Calculated properties

trigonal Ca1 N2 Zn2 (space group P-3m1) | AFQMC on cohesion (against r2SCAN) | AFQMC correction to the cohesive energy -0.07 eV atom⁻¹
SrCa3O4 (space group Pm-3m) | AFQMC on cohesion (against r2SCAN) | AFQMC correction to the cohesive energy -0.14 eV atom⁻¹
chalcopyrite CuAlTe2 | AFQMC on cohesion (against r2SCAN) | AFQMC correction to the cohesive energy 0.04 eV atom⁻¹
Sr3AsN (space group Pm-3m) | AFQMC on cohesion (against r2SCAN) | AFQMC correction to the cohesive energy -0.13 eV atom⁻¹
trigonal Ba1 Ca2 Cl6 (space group P-31m) | AFQMC on cohesion (against r2SCAN) | AFQMC correction to the cohesive energy -0.02 eV atom⁻¹
tetragonal B1 Cu2 In1 S4 (space group I-4) | AFQMC on cohesion (against r2SCAN) | AFQMC correction to the cohesive energy 0.02 eV atom⁻¹
trigonal Ba1 O6 Sn1 Te1 (space group P312) | AFQMC on cohesion (against r2SCAN) | AFQMC correction to the cohesive energy -0.04 eV atom⁻¹
Al2CS (space group I-42d) | AFQMC on cohesion (against r2SCAN) | AFQMC correction to the cohesive energy 0.02 eV atom⁻¹
chalcopyrite MgGeAs2 | AFQMC on cohesion (against r2SCAN+rVV10) | AFQMC correction to the cohesive energy -0.13 eV atom⁻¹
defect chalcopyrite ZnIn2Se4 | AFQMC on cohesion (against r2SCAN+rVV10) | AFQMC correction to the cohesive energy -0.10 eV atom⁻¹
CuMg2GaS4 (space group I-4) | AFQMC on cohesion (against r2SCAN) | AFQMC correction to the cohesive energy 0.02 eV atom⁻¹
fluorite-type RaF2 | AFQMC on cohesion (against r2SCAN+rVV10) | AFQMC correction to the cohesive energy -0.15 eV atom⁻¹
wulfenite (PbMoO4) (space group I41/a) | AFQMC on cohesion (against r2SCAN) | AFQMC correction to the cohesive energy 0.07 eV atom⁻¹
monoclinic Al1 In3 N4 (space group Cm) | AFQMC on cohesion (against r2SCAN) | AFQMC correction to the cohesive energy 0.12 eV atom⁻¹
rhombohedral Au3 Cs1 K2 Sb2 (space group R-3m) | AFQMC on cohesion (against r2SCAN+rVV10) | AFQMC correction to the cohesive energy -0.16 eV atom⁻¹
monoclinic Ca5 P8 (space group C2/m) | AFQMC on cohesion (against r2SCAN) | AFQMC correction to the cohesive energy -0.06 eV atom⁻¹